[r²SCAN] a-InGaZnO4 model prepared by cooling at 270 K/ps, O atom (bonded to 1 Ga and 3 Zn; 3.98 Å from the defect) at interstitial H (charge -1; as H on metal; nearest metals Zn at 1.7 Å, In at 1.9 Å, Ga at 2.9 Å, In at 3.1 Å and Ga at 3.5 Å) (remark: such values missed their lab check; a learned potential made the glass; usually not the lowest form at this charge; includes a lasting rearrangement of the glass): quadrupole coupling C_Q of ¹⁷O = -3.22 MHz, field-gradient asymmetry η = 0.38